At the GGA-PBEsol level, wurtzite zinc(II) sulfide (initially wurtzite) shows a total energy with respect to the P3m1 structure of 2.15 meV atom⁻¹.
At the WC level, SiSn in P6_3mc, #186 (remark: doubtful: it includes the strain energy of another functional's geometry) shows a total energy with respect to the P3m1 structure of 14.50 meV atom⁻¹.
According to r²SCAN, CdS (cadmium(II) sulfide) in P6_3mc, #186 (initial space group P63mc) (remark: doubtful: it includes the strain energy of another functional's geometry) has a total energy with respect to the P3m1 structure of -1.02 meV atom⁻¹.
According to r²SCAN, 2H-carborundum (initially wurtzite) has a total energy with respect to the P3m1 structure of 3.98 meV atom⁻¹.
At the Stillinger-Weber (force field) level, HgS (mercuric sulfide) in P4_2/mnm, #136 shows a total energy with respect to the P3m1 structure of 89.19 meV atom⁻¹.
At the RPA@r2SCAN level, TeAsI in P21/m shows a total energy with respect to the P3m1 structure of -9.29 meV atom⁻¹.
At the vdW-DF-cx level, MgS in F-43m (remark: doubtful: it includes the strain energy of another functional's geometry) shows a total energy with respect to the P3m1 structure of 2.11 meV atom⁻¹.
At the SCAN level, AuPbBi in Fddd (remark: doubtful: it includes the strain energy of another functional's geometry) shows a total energy with respect to the P3m1 structure of 73.68 meV atom⁻¹.